Relaxed structures from a DFT study of the gas-phase protolysis MoCl4F + HF → MoCl3F2 + HCl

They can include metastable forms and fragments. Learned potentials proposed many of the starting structures.

The products' complex (4 Cl, 2 F, 1 H and 1 Mo atoms, doublet), relaxed in ωB97X-D3(BJ):
8
pbc="F F F"
Mo -0.2 -0.252 -0.483
Cl 1.129 -1.662 0.785
Cl 0.311 1.59 1.501
Cl -0.574 -1.77 -2.041
Cl -1.457 1.36 -1.506
F 1.308 0.555 -1.08
F -1.55 -0.554 0.686
H 1.033 0.733 2.138

The reactants' complex (4 Cl, 2 F, 1 H and 1 Mo atoms, doublet), relaxed in ωB97X-D3(BJ):
8
pbc="F F F"
Mo 0.35 0.259 0.338
Cl 0.654 -2.023 -0.052
Cl 2.164 0.438 1.562
Cl 1.099 0.715 -1.709
Cl -0.28 2.418 0.661
F -1.005 -0.239 1.434
F -1.598 -0.326 -1.084
H -1.385 -1.243 -1.149
